{"formula": "(11-20) rhombohedral Hf2CN surface", "sg": "R-3m", "case": "slab thickness = 9.7 Å", "xc": "GGA-PBEsol", "density of states within about 0.2 eV of the Fermi energy [states/eV per atom]": 0.376}
{"formula": "Ru3Ga4", "sg": "P-1", "case": "Al substituting for Ga (6-fold site), under -0.5% of biaxial strain in the (100) plane, 1 in 20", "xc": "r2SCAN meta-GGA", "remark": "doubtful: it includes the strain energy of another functional's geometry", "substitution energy E_sub [eV]": -0.21}
{"formula": "tetragonal BaPbTi2O6", "sg": "I4mm", "xc": "GGA-PBE", "a-axis length [Å]": 5.503, "unit cell dimension c [Å]": 9.282, "density [g/cm³]": 6.337, "⟨dNN⟩ [Å]": 2.024, "average distance between Pb and its 4 nearest neighbours [Å]": 2.475}
{"formula": "trigonal TiNbAlC", "sg": "P-3m1", "case": "neutral vacant carbon site (next to 6 Ti), pure-element reservoirs, 32-atom supercell", "xc": "revPBE", "remark": "doubtful: it includes the strain energy of another functional's geometry", "ΔEf [eV]": 2.93}
{"formula": "NiAs-type nickel monotelluride", "case": "with +0.5% equibiaxial strain applied parallel to (0001)", "xc": "GGA-PBEsol", "a-axis length [Å]": 3.993, "unit cell dimension c [Å]": 5.161, "lab value": "unstrained NiTe (NiAs type, P63/mmc): a = 3.95 Å (composition may deviate from nominal)"}
{"formula": "PtBi2", "sg": "P31m", "case": "Pb substituting for Bi (site 3 of 3), 16.7% Pb", "xc": "r²SCAN+SOC", "density of states within about 0.4 eV of the Fermi energy [states/eV per atom]": 0.402}
{"formula": "trigonal HfZrTiN3", "sg": "P3m1", "case": "bismuth atom occupying a titanium lattice site, 1 of 4 replaced", "xc": "r2SCAN meta-GGA", "a-axis length [Å]": 3.211, "unit cell dimension c [Å]": 7.841, "average distance from the dopant site to its 6 nearest neighbors [Å]": 2.358, "relative change in volume per atom [%]": 5.407}
{"formula": "tetragonal Sn2TeSe", "sg": "P4/mmm", "xc": "GGA-PBE", "remark": "doubtful", "G_Hill [GPa]": 27.49, "modulus of elasticity (Hill average) [GPa]": 68.52, "mixing energy relative to SnTe and SnSe in the Fm-3m structure [meV/atom]": 29.62, "Poisson's ratio (Voigt–Reuss–Hill average)": 0.246, "longitudinal sound speed in the polycrystalline material [km s⁻¹]": 3.670, "isotropic aggregate VS [km s⁻¹]": 2.129}
{"formula": "hexagonal ZrMoS4", "sg": "P-6m2", "case": "neutral vacant sulfur site (next to 3 Zr), pure-element reservoirs, 24-atom supercell", "xc": "PET-OMAD-S (machine-learned potential)", "remark": "doubtful: it includes the strain energy of another functional's geometry", "ΔEf [eV]": 2.45}
{"formula": "monoclinic Cd3SSe2", "sg": "Cm", "case": "neutral vacant cadmium site (site 5 of 6), pure-element reservoirs, 24-atom supercell", "xc": "GGA-PBEsol", "ΔEf [eV]": 3.29}
{"formula": "tetragonal LiGe", "sg": "I41/a", "xc": "GGA-PBE", "theoretical energy band gap [eV]": 0.00}
{"formula": "trigonal HfZr2N3", "sg": "P-3m1", "case": "neutral vacant nitrogen site (next to 6 Zr), pure-element reservoirs, 24-atom supercell", "xc": "GGA-PBEsol", "remark": "doubtful", "ΔEf [eV]": 3.44}
{"formula": "(100) tetragonal BaCdSbF surface", "sg": "P4/nmm", "case": "slab thickness = 4.6 Å", "xc": "PBE+D3(BJ)", "ionization energy [eV]": 3.70}
{"formula": "orthorhombic FeCoPtNi", "sg": "Pmmm", "xc": "PET-OMat-S (machine-learned potential)", "G_Hill [GPa]": 96.30, "modulus of elasticity (Hill average) [GPa]": 244.9, "Poisson's ratio (Voigt–Reuss–Hill average)": 0.271}
{"formula": "tetragonal NaLiH2", "sg": "P4/mmm", "xc": "r²SCAN+D3(BJ)-ATM", "orientationally averaged electronic relative permittivity εr,∞": 3.201}
{"formula": "monoclinic NbVGa6", "sg": "C2/m", "xc": "GGA-PBE", "density of states within about 0.4 eV of the Fermi energy [states/eV per atom]": 0.273}